Simulation summary

[DFT (r2SCAN)] W5Si3 (I4/mcm, No. 140), W5Si3-type structure, in tension along [110], other stresses relaxed: interatomic distance of the most elongated W-Si neighbor pair at 0% strain in tension = 2.525 Å, interatomic distance of the most elongated W-Si neighbor pair at 1% strain in tension = 2.543 Å, interatomic distance of the most elongated W-Si neighbor pair at 2.5% strain in tension = 2.570 Å, interatomic distance of the most elongated W-Si neighbor pair at 5% strain in tension = 2.616 Å, interatomic distance of the most elongated W-Si neighbor pair at 7.5% strain in tension = 2.664 Å, interatomic distance of the most elongated W-Si neighbor pair at 10% strain in tension = 2.713 Å